formula, system, functional, remark, ⁷¹Ga QCC (C_Q) [MHz], EFG asymmetry parameter η
InGaZnO4 quenched into the amorphous state at 3 K ps⁻¹, "Ga atom (bonded to 4 O; to 5 O without the defect; 2.73 Å from the defect) at interstitial H (charge -1; as H on metal; nearest metals In at 1.7 Å, Zn at 2.5 Å, Ga at 2.7 Å, Ga at 2.7 Å and Ga at 3.6 Å)", r²SCAN, "such values missed their lab check; a learned potential made the glass; usually not the lowest form at this charge; includes a lasting rearrangement of the glass; the sign means little, as η is near 1", 11.3, 0.99